surface reaction CH3N(C)CH2CH2N(CH2)CH3_ads → CH3N(C)CH2CH2N(CH)CH3_ads + H_ads on CoAl(110), Al/Co termination / harmonic transition-state theory on r2SCAN+rVV10//rev-vdW-DF2 (remark: the same calculation in rev-vdW-DF2 missed its lab check on barriers; the slab's lower magnetic state isn't used) / log₁₀ of the forward rate constant kf (s⁻¹) at 200 °C 11.5 / log₁₀ of the forward rate constant kf (s⁻¹) at 300 °C 11.8 / log₁₀ of the forward rate constant kf (s⁻¹) at 400 °C 12.1 / 300 °C reverse rate constant per site at unit coverages, log10(k/s⁻¹) 7.4
the reaction HCHO* → HCO* + H* on Ir(111) precovered with 13.6 F per nm², 1.03 nm² cell / harmonic transition-state theory on rev-vdW-DF2 (remark: this method missed its lab check on clean surfaces' barriers) / log₁₀ of the forward rate constant kf (s⁻¹) at 200 °C 6.6 / log₁₀ of the forward rate constant kf (s⁻¹) at 300 °C 7.6 / log₁₀ of the forward rate constant kf (s⁻¹) at 400 °C 8.3 / 300 °C reverse rate constant per site at unit coverages, log10(k/s⁻¹) 4.5
reaction CH3NCH2* + O* → CH3NCH* + OH* on the Mo(110) surface / harmonic transition-state theory on RPBE//rev-vdW-DF2 (remark: a lower path, on which other bonds change too, may exist) / log10(kf/s⁻¹) at 200 °C, per site at unit coverages -3.0 / log10(kf/s⁻¹) at 300 °C, per site at unit coverages -0.2 / log10(kf/s⁻¹) at 400 °C, per site at unit coverages 1.8 / 300 °C reverse rate constant per site at unit coverages, log10(k/s⁻¹) 4.1
the reaction CO* → C* + O* on Si-terminated tetragonal WSi2(112) / harmonic transition-state theory on r2SCAN+rVV10//rev-vdW-DF2 (remark: the same calculation in rev-vdW-DF2 missed its lab check on barriers; the surface itself rearranges) / log₁₀ of the forward rate constant kf (s⁻¹) at 200 °C 4.6 / log₁₀ of the forward rate constant kf (s⁻¹) at 300 °C 5.9 / log₁₀ of the forward rate constant kf (s⁻¹) at 400 °C 6.8 / 300 °C reverse rate constant per site at unit coverages, log10(k/s⁻¹) -1.6 / log10 of the reactive sticking coefficient at 300 °C -3.4
reaction Si(CH3)(N(C(CH3)(NCH3))(CH3))* → SiN(C(CH3)(NCH3))(CH3)* + CH3* on Co(0001) / harmonic transition-state theory on optB88-vdW//rev-vdW-DF2 (remark: the same calculation in rev-vdW-DF2 missed its lab check on barriers) / log₁₀ of the forward rate constant kf (s⁻¹) at 200 °C -0.3 / log₁₀ of the forward rate constant kf (s⁻¹) at 300 °C 2.1 / log₁₀ of the forward rate constant kf (s⁻¹) at 400 °C 3.7 / 300 °C reverse rate constant per site at unit coverages, log10(k/s⁻¹) 5.7
reaction Ru(cymene)(chd)* → Ru(chd)* + cymene* on Ru(0001), chd: 1,3-cyclohexadiene, cymene: p-cymene / harmonic transition-state theory on RPBE//rev-vdW-DF2 (remark: the path may rise further; only an estimate, as no saddle converged; the reactant is unbound in this method, so this means little) / log₁₀ of the forward rate constant kf (s⁻¹) at 200 °C 2.3 / log₁₀ of the forward rate constant kf (s⁻¹) at 300 °C 4.2 / log₁₀ of the forward rate constant kf (s⁻¹) at 400 °C 5.4
*AlH3Br → *AlH3 + *Br over W(110) / harmonic transition-state theory on rev-vdW-DF2 (remark: this method missed its lab check on barriers) / log₁₀ of the forward rate constant kf (s⁻¹) at 200 °C 7.2 / log₁₀ of the forward rate constant kf (s⁻¹) at 300 °C 8.0 / log₁₀ of the forward rate constant kf (s⁻¹) at 400 °C 8.6 / 300 °C reverse rate constant per site at unit coverages, log10(k/s⁻¹) 5.5
the reaction Ta(NH)F4* → Ta(NH)F3* + F* on N-terminated ε-TaN(10-11) / harmonic transition-state theory on RPBE//rev-vdW-DF2 (remark: the barrier may be too low, as DFT didn't follow the whole path) / log₁₀ of the forward rate constant kf (s⁻¹) at 200 °C 8.4 / log₁₀ of the forward rate constant kf (s⁻¹) at 300 °C 9.2 / log₁₀ of the forward rate constant kf (s⁻¹) at 400 °C 9.8 / 300 °C reverse rate constant per site at unit coverages, log10(k/s⁻¹) -3.9
surface reaction SiCl2CH2CHCH2_ads → CH2CHCH2_ads + SiCl2_ads on NiSi2(111), Si termination / harmonic transition-state theory on RPBE//rev-vdW-DF2 / log₁₀ of the forward rate constant kf (s⁻¹) at 200 °C 0.9 / log₁₀ of the forward rate constant kf (s⁻¹) at 300 °C 3.2 / log₁₀ of the forward rate constant kf (s⁻¹) at 400 °C 4.8 / 300 °C reverse rate constant per site at unit coverages, log10(k/s⁻¹) 6.3
reaction Si2H6* → 2 SiH3* on Si-terminated hexagonal MoSi2(10-11) / harmonic transition-state theory on optB88-vdW//rev-vdW-DF2 (remark: the same calculation in rev-vdW-DF2 missed its lab check on barriers; the saddle is mainly another motion than the bond's breaking) / log₁₀ of the forward rate constant kf (s⁻¹) at 200 °C 2.1 / log₁₀ of the forward rate constant kf (s⁻¹) at 300 °C 3.8 / log₁₀ of the forward rate constant kf (s⁻¹) at 400 °C 4.9 / 300 °C reverse rate constant per site at unit coverages, log10(k/s⁻¹) -3.9 / log10 of the reactive sticking coefficient at 300 °C -7.3
surface reaction CH3CH2CH2C_ads → CH3CH2CHC_ads + H_ads on TiN(100), N/Ti termination / harmonic transition-state theory on r2SCAN+rVV10//rev-vdW-DF2 (remark: the same calculation in rev-vdW-DF2 missed its lab check on barriers) / log₁₀ of the forward rate constant kf (s⁻¹) at 200 °C 3.7 / log₁₀ of the forward rate constant kf (s⁻¹) at 300 °C 5.3 / log₁₀ of the forward rate constant kf (s⁻¹) at 400 °C 6.4 / 300 °C reverse rate constant per site at unit coverages, log10(k/s⁻¹) 8.1
surface reaction AlBr(ads) + H(ads) → Al(ads) + HBr(ads) on Al-terminated Al3Ti(110) / harmonic transition-state theory on rev-vdW-DF2 (remark: this method missed its lab check on barriers; only an estimate, as no saddle converged) / log10(kf/s⁻¹) at 200 °C, per site at unit coverages -5.5 / log10(kf/s⁻¹) at 300 °C, per site at unit coverages -2.2 / log10(kf/s⁻¹) at 400 °C, per site at unit coverages 0.2 / 300 °C reverse rate constant per site at unit coverages, log10(k/s⁻¹) 10.8
CH2C(C)CH* ⟶ CH2CC* + CH* dissociation on the mixed Ru/Si-terminated (110) facet of RuSi (CsCl type) / harmonic transition-state theory on rev-vdW-DF2 (remark: this method missed its lab check on barriers) / log₁₀ of the forward rate constant kf (s⁻¹) at 200 °C 5.4 / log₁₀ of the forward rate constant kf (s⁻¹) at 300 °C 6.9 / log₁₀ of the forward rate constant kf (s⁻¹) at 400 °C 8.0 / 300 °C reverse rate constant per site at unit coverages, log10(k/s⁻¹) 6.8
the reaction Hf(NH2)Cl* → Hf(NH2)* + Cl* on Hf/N-terminated HfN(100) / harmonic transition-state theory on rev-vdW-DF2 (remark: this method missed its lab check on barriers; the program warned about an electronic state) / log₁₀ of the forward rate constant kf (s⁻¹) at 200 °C 0.5 / log₁₀ of the forward rate constant kf (s⁻¹) at 300 °C 2.6 / log₁₀ of the forward rate constant kf (s⁻¹) at 400 °C 4.1 / 300 °C reverse rate constant per site at unit coverages, log10(k/s⁻¹) 11.2
decomposition of adsorbed CHCO to adsorbed CH and adsorbed CO on the Pt(111) surface / harmonic transition-state theory on optB88-vdW//rev-vdW-DF2 (remark: the same calculation in rev-vdW-DF2 missed its lab check on barriers) / log₁₀ of the forward rate constant kf (s⁻¹) at 200 °C 5.6 / log₁₀ of the forward rate constant kf (s⁻¹) at 300 °C 7.0 / log₁₀ of the forward rate constant kf (s⁻¹) at 400 °C 8.0 / 300 °C reverse rate constant per site at unit coverages, log10(k/s⁻¹) -1.8
surface reaction SiH4_ads → SiH3_ads + H_ads on CoSi(100), Co/Si termination / harmonic transition-state theory on r2SCAN+rVV10//rev-vdW-DF2 (remark: the same calculation in rev-vdW-DF2 missed its lab check on barriers; the saddle has no imaginary mode on a rigid slab; it probably has a faster way to split; the saddle is mainly another motion than the bond's breaking; the slab's lower magnetic state isn't used) / log₁₀ of the forward rate constant kf (s⁻¹) at 200 °C 11.1 / log₁₀ of the forward rate constant kf (s⁻¹) at 300 °C 11.4 / log₁₀ of the forward rate constant kf (s⁻¹) at 400 °C 11.6 / 300 °C reverse rate constant per site at unit coverages, log10(k/s⁻¹) 7.8 / log10 of the reactive sticking coefficient at 300 °C 0.0